Computed values

formula & system & method & remark & result \\
\hline
amorphous HfO2 with 6.7 OH per nm² & reaction [C2H5S]* + HfCp(NMe2)3 → NMe2* + [C2H5S]Hf(C5H5)(NMe2)2 (HfCp(NMe2)3 = (cyclopentadienyl)tris(dimethylamido)hafnium) at a full inhibitor layer of ethanethiol (bound by EtSH + OH* → C2H5S* + H2O; 3.3 per nm²), less one molecule per cell,, 1.19 nm² cell & HSE06-D3(BJ)//r2SCAN+rVV10 & not checked against measurements; a lower path may exist; from a constrained structure, not a true saddle; one patch of a glass that a learned potential made; the products lie above the transition state & E$_{TS}$ relative to the separated reactants -0.35 eV \\
a-SiO$_2$ slab with 4.1 surface OH per nm² & reaction O-H* + Ta(NMe2)5 → O-Ta(NMe2)4* + HNMe2 (Ta(NMe2)5 = pentakis(dimethylamido)tantalum) at a full inhibitor layer of acetic acid (bound by AcOH + OH* → C2H3O2* + H2O; 3.4 per nm²), less one molecule per cell,, in-plane cell area 1.45 nm² & rev-vdW-DF2//r2SCAN+rVV10 & not checked against measurements; from a constrained structure, not a true saddle; one patch of a glass that a learned potential made; the slab has a lower form & E$_{TS}$ relative to the separated reactants -0.37 eV; activation energy from the adsorbed state 0.35 eV; change in transition-state energy due to the inhibitor (inhibited − uninhibited, most favorable site on each) 0.72 eV \\
OH- and NH-terminated β-Si$_3$N$_4$(0001) (6.0 OH/nm², 6.0 NH/nm²) & reaction OH* + BuSH → SBu* + H2O (BuSH = butanethiol), in-plane cell area 1.50 nm² & ωB97M-V//r2SCAN+rVV10 with a CCSD(T) cluster correction & r2SCAN+rVV10 missed its lab check on barriers; the slab has a lower form & E$_{TS}$ relative to the separated reactants 2.07 eV \\
bare Ru(0001) & reaction HfCp(NMe2)3 → C11H22HfN3* + H* (by C-H scission; HfCp(NMe2)3 = (cyclopentadienyl)tris(dimethylamido)hafnium) at a full inhibitor layer of trichloro(propyl)silane (bound by Si(nPr)Cl3 → SiC3H7Cl* + 2 Cl*; 1.3 per nm²), 1.57 nm² cell & r2SCAN+rVV10 & not checked against measurements; the inhibitors move aside, over an unknown barrier & E$_{TS}$ relative to the separated reactants -1.48 eV; activation energy from the adsorbed state 1.19 eV; change in transition-state energy due to the inhibitor (inhibited − uninhibited, most favorable site on each) 1.58 eV; reaction energy from the separated reactants to the adsorbed products -2.09 eV \\
hydrogenated amorphous silicon carbonitride (a-SiCN:H, 39 at.% H, Si$_{36}$N$_{22}$C$_{28}$H$_{54}$ cell) & reaction Si-CH3 + HF → Si-F + CH4 of one molecule with one Si-CH3 bond, scission of one 1.86 Å bond chosen for its low-lying transition state, with 2 N and 2 C around the attacked silicon and 3 H and 1 Si around the leaving carbon, whose other bonds lie 110°, 111° and 112° from it & r2SCAN on r2SCAN+rVV10 geometries & barely checked against measurements; the glass is a bond-switching model; probably about 0.2 eV too low, to judge by coupled cluster on molecules & energy of the transition state with respect to the separated reactants (free molecule and glass) 1.22 eV; reaction barrier measured from the molecule's most stable state beside the bond 1.42 eV \\
clean TiN(100) & reaction [C4H9S]* + MoF6 → F* + [C4H9S]MoF5* at a full inhibitor layer of butanethiol (bound by BuSH → C4H9S* + ½ H2; 5.6 per nm²), in-plane cell area 1.78 nm² & r2SCAN+rVV10 & not checked against measurements; from a constrained structure, not a true saddle; the reference layer relaxed to a lower form; the top may be a constrained point on the way into the layer & E$_{TS}$ relative to the separated reactants 0.68 eV \\
clean Cu(111) & reaction [C6H6N]* + HfCp(NMe2)3 → NMe2* + [C6H6N]Hf(C5H5)(NMe2)2 (HfCp(NMe2)3 = (cyclopentadienyl)tris(dimethylamido)hafnium) at a full inhibitor layer of aniline (bound by aniline → C6H6N* + ½ H2; 5.4 per nm²), less one molecule per cell,, in-plane cell area 1.48 nm² & rev-vdW-DF2//r2SCAN+rVV10 & not checked against measurements; a higher saddle may lie on the way; a surface atom is drawn up, over an unknown barrier; an inhibitor lifts off the surface, over an unknown barrier; from a constrained structure, not a true saddle; the true top may be higher & E$_{TS}$ relative to the separated reactants 2.26 eV; activation energy from the adsorbed state 2.81 eV \\
hydroxylated α-Al2O3(0001), with 15.3 bridging OH per nm² & reaction O-H* + HfI4 → O-HfI3* + HI (first ligand exchange), 1.37 nm² cell & ωB97M-V//r2SCAN+rVV10 & r2SCAN+rVV10 missed its lab check on barriers; a lower path may exist & E$_{TS}$ relative to separated reactants -1.26 eV; reverse barrier from the adsorbed products 0.91 eV \\
clean Mo(110) & reaction [O]* + MoCp2H2 → H* + [O]MoH(C5H5)2 (MoCp2H2 = bis(cyclopentadienyl)dihydridomolybdenum) at a full inhibitor layer of acetic acid (bound by AcOH → C2H3O* + O* + ½ H2; 3.9 per nm²), less one molecule per cell,, in-plane cell area 1.54 nm² & rev-vdW-DF2//r2SCAN+rVV10 & not checked against measurements; a spectator ligand has slipped on or left its metal; from a constrained structure, not a true saddle & E$_{TS}$ relative to the separated reactants -0.68 eV; activation energy from the adsorbed state 0.31 eV \\
vitreous MgSiO$_3$ & reaction Si-O + H2O → Si-OH + H-O of one molecule with one Si-O bond, for one representative 1.62 Å Si–O bond, attacked Si coordinated by 4 O, leaving O by 2 Si, Si–O–Si angle 122° & r2SCAN+rVV10 & barely checked against measurements; a learned potential made the glass; other bonds change too; probably about 0.2 eV too low, to judge by coupled cluster on molecules; the search is unsure in glasses with a metal; the highest of 2 saddles; the attacked bond doesn't fully break & energy of the transition state with respect to the separated reactants (free molecule and glass) 0.78 eV \\
clean W(110) & reaction Ta(NtBu)(NMe2)3 → Ta(NtBu)(NMe2)2* + NMe2* (Ta(NtBu)(NMe2)3 = (tert-butylimido)tris(dimethylamido)tantalum) at a full inhibitor layer of (dimethylamino)trimethylsilane (bound by SiMe3(NMe2) → SiC5H14N* + ½ H2; 2.0 per nm²), in-plane cell area 1.48 nm² & r2SCAN+rVV10 & not checked against measurements; the inhibitors move aside, over an unknown barrier & E$_{TS}$ relative to the separated reactants 1.95 eV; activation energy from the adsorbed state 2.69 eV; change in transition-state energy due to the inhibitor (inhibited − uninhibited, most favorable site on each) 6.27 eV; reaction energy from the separated reactants to the adsorbed products 1.55 eV \\
a-TiO$_2$ slab with 4.1 surface OH per nm² & reaction O-H* + Ru(EtCp)2 → O-Ru(EtCp)* + EtCpH (Ru(EtCp)2 = bis(ethylcyclopentadienyl)ruthenium) at a full inhibitor layer of aniline (bound by aniline + OH* → C6H6N* + H2O; 2.7 per nm²), in-plane cell area 1.46 nm² & rev-vdW-DF2//r2SCAN+rVV10 & not checked against measurements; one patch of a glass that a learned potential made & E$_{TS}$ relative to the separated reactants 1.56 eV; activation energy from the adsorbed state 2.58 eV; change in transition-state energy due to the inhibitor (inhibited − uninhibited, most favorable site on each) 1.11 eV; reaction energy from the separated reactants to the adsorbed products 0.59 eV; overall energy change of reaction from isolated reactants to isolated products 1.78 eV \\